First-principles data

We ran r2SCAN on ordered LaHf<sub>0.5</sub>Ti<sub>0.5</sub>O<sub>2</sub>N (space group Pc) and found that its net spin moment is 0.00 Bohr magnetons per atom.
When BaCu9Zn4 (space group I4/mcm) is calculated with r2SCAN, the bulk modulus is 101 GPa.
We ran HSE06, without spin-orbit coupling on Al<sub>32</sub>O<sub>47</sub> (aluminum oxide) (space group P2) (wavelength: 193, thickness: 2000, diameter: 50, bias: 3, gap: HSE06, bands: semilocal) and found that its calculated bandgap of the photodiode absorber is 4.37 eV.
When the intermetallic CaPb<sub>5</sub>(112) surface (space group P4/mmm) is calculated with r2SCAN, the electron work function is 3.63 eV.